r²SCAN predicts that Cs2K3NaH4F2 [C2] (+1% biaxial strain in the (001) plane) has a longest distance from Na to its first shell of neighbours of 2.475 Å and a strain normal to the (001) plane of -0.956 %.
SOGGA gives monoclinic Cd2Sn2BiAs3 (cadmium tin bismuth arsenide) [C2] a formation energy of 0.01 eV per atom.
r²SCAN predicts that AlGa4N4P [Cm] has a formation energy of -0.66 eV per atom.
r²SCAN gives tetragonal Sr-Ca-Au compound Sr2CaAu [P4mm] (remark: doubtful) a mean Fermi velocity of 3.730 10⁵ m/s.